PW6B95-D3(BJ)//ωB97X-D3(BJ) gives an intermediate of the gas-phase ligand exchange Ru(Me-amd)2(CO)2 + BCl3 → Ru(Me-amd)Cl(CO)2 + BCl2N(C(CH3)(NCH3))(CH3) (singlet, with both the old and the new bonds; Me-amd: N,N'-dimethylacetamidinate) (remark: not checked against measurements) a H − H(separated reactants) at 298 K of -124.6 kJ/mol. HSE06 predicts that Ru on Mg's site in MgZnSe2 (P-4m2) (an ordered alloy) (remark: less sure for a partly filled d or f shell; the host's gap may be too narrow) has an ε(2+/1+) − E_v of 0.58 eV, an E_c − ε(2+/1+) of 2.36 eV, an ε(1+/0) − E_v of 1.02 eV, an E_c − ε(1+/0) of 1.92 eV, an ε(0/1-) − E_v of 2.27 eV and an E_c − ε(0/1-) of 0.67 eV. HSE06 ΔSCF on r2SCAN geometries gives the complex formed by an arsenic substitutional on germanium and an antimony substitutional on germanium in tetragonal germanium dioxide (charge 0, atom: O with 1 Ge at 1.83 Å, 1 Sb at 1.91 Å and 1 As at 2.14 Å, 1.9 Å from the defect) (remark: such values missed their lab check) an O 1s binding energy shift with respect to the pristine bulk of -0.71 eV. RPBE//rev-vdW-DF2 predicts that CHOH adsorbed on Ru(0001) precovered with 1.3 dmpd per nm² (1.59 nm² cell, dmpd: 2,4-dimethylpentadienyl) (remark: the same calculation in rev-vdW-DF2 missed its lab check on clean surfaces; an adsorbed state may be short-lived) has a ΔE_f (vs. CH4(g), H2O(g), H2(g)) of 2.19 eV. HSE06 gives near-interfacial oxygen vacancy in the GeO2/Ge(111) system (2.3 Å into the amorphous GeO2 from interface 1, at a site bonded to 2 Ge) (remark: one site in one model) a total spin magnetization in charge state +2 of 0.00 μB and a shortest Ge-Ge distance across the vacancy in charge state +2 of 3.34 Å. r2SCAN+rVV10 gives parallel-stacked bilayer GaSe (AbbA AbbA) (at -4% biaxial strain, sites lettered from the bottom, anions in capitals) (remark: not checked against measurements) an energy difference ΔE from the AbbA BccB stacking order of 56.00 meV per unit cell and a d_int (distance between the layers' facing atomic planes) of 3.934 Å. rev-vdW-DF2 on r2SCAN+rVV10 geometries predicts that the reaction Se-Se + H2O → Se-OH + H-Se of one molecule with one Se-Se bond in a-As2Se3 (at one 2.46 Å bond picked for a low transition state, with the attacked Se bonded to 1 As and 1 Se, and the leaving Se to 1 As and 1 Se at an angle of 80° to the bond) (remark: barely checked against measurements; a learned potential made the glass; probably about 0.2 eV too low, to judge by coupled cluster on molecules) has an E_TS (vs. free gas + empty glass) of 1.08 eV and an E_act with respect to the molecule's most favorable state next to the bond of 1.33 eV. PBEsol + harmonic transition-state theory on rescaled r2SCAN geometries and vibrations predicts that interstitial hydrogen diffusion in tantalum (No. 136) (no tunneling, in the slowest direction, nearly isotropic) (remark: the same calculation in r2SCAN missed its lab check on activation energies) has a log10 diffusivity (m²/s, T = 100 °C) of -13.3, a log10 diffusivity (m²/s, T = 400 °C) of -10.0, a log10 diffusivity (m²/s, T = 800 °C) of -8.6, a diffusion activation energy Q (from the slope of the Arrhenius plot at 400 °C) of 0.52 eV and a log₁₀[D₀/(m² s⁻¹)] at 400 °C of -6.1.